Calculated properties

crystal, space group, case, method, remark, result
PdAu2In, I-4m2, "(100) surface, 10.3 Å film", GGA-PBEsol, doubtful, DOS within ~0.2 eV of E_F 0.467 states/eV per atom
intermetallic KNa2, "P63/mmc, No. 194", "(10-10) surface plane, d_slab = 19.0 Å", HSE, -, DOS within ~0.2 eV of E_F 0.470 states/eV per atom
BaCuGa3, I4mm, "(100) surface, 8.8 Å film", GGA-PBEsol, doubtful, DOS within ~0.2 eV of E_F 0.641 states/eV per atom
intermetallic Co2PtCu2, "Immm, No. 71", "(110) surface plane, d_slab = 4.2 Å", optPBE-vdW, -, DOS within ~0.2 eV of E_F 0.963 states/eV per atom; spin polarization around the Fermi energy -62.06 %; largest local magnetic moment (spin contribution) 1.773 μB
Sr6N2OF3, "C2/m, No. 12", "(010) surface plane, d_slab = 5.6 Å", HSE, "doubtful: the average over energy may be far from the value at the Fermi level itself, and can even change the other way", DOS within ~0.2 eV of E_F 0.248 states/eV per atom
intermetallic FeCo5, "P-3m1, No. 164", "(10-10) surface plane, d_slab = 10.2 Å", GGA-PBEsol, "doubtful: the cells may differ in a second way, such as a distortion that only some of them made, so their differences needn't come from the stated change", DOS within ~0.2 eV of E_F 1.062 states/eV per atom; spin polarization around the Fermi energy -66.97 %; largest local magnetic moment (spin contribution) 2.596 μB
Nb2CSb, "R-3m, No. 166", "(11-20) surface plane, d_slab = 9.8 Å", HSE12s, -, DOS within ~0.2 eV of E_F 0.498 states/eV per atom
Hf2Zr3N4 (hafnium zirconium nitride), "P-3m1, No. 164", -, TM, -, DOS within ~0.2 eV of E_F 0.480 states/eV per atom